First-principles data

NaSr3SbO6 (R-3c, no. 167), temp. 600 K by DFT (r2SCAN) -> frequency below which heat is carried (50%) 61 cm-1, frequency below which heat is carried (90%) 177 cm-1
gadolinium bismuth oxide Gd3Bi5O12 (I-43m, no. 217), temp. 300 K by DFT (r2SCAN) -> frequency below which heat is carried (50%) 31 cm-1, frequency below which heat is carried (90%) 103 cm-1
copper mercury gallium telluride CuHg2GaTe4 (I-42m, no. 121), temp. 300 K by r2SCAN+rVV10 -> frequency below which heat is carried (50%) 27 cm-1, frequency below which heat is carried (90%) 75 cm-1
scandium indium oxide ScInO3 (R-3, no. 148), temp. 600 K by DFT (r2SCAN) -> frequency below which heat is carried (50%) 67 cm-1, frequency below which heat is carried (90%) 197 cm-1
CuMn2(PO4)2 (P-1), at 600 K by r2SCAN+U -> frequency below which heat is carried (50%) 63 cm-1, frequency below which heat is carried (90%) 178 cm-1
T′-Pr2CuO4 (I4/mmm), at 300 K by DFT (r2SCAN) -> frequency below which heat is carried (50%) 86 cm-1, frequency below which heat is carried (90%) 394 cm-1
wolframite-type NiMoO4 (P2/c, no. 13), temp. 600 K by r2SCAN+U -> frequency below which heat is carried (50%) 89 cm-1, frequency below which heat is carried (90%) 263 cm-1
FeCrO3 (R-3), at 300 K by r2SCAN+U -> frequency below which heat is carried (50%) 91 cm-1, frequency below which heat is carried (90%) 229 cm-1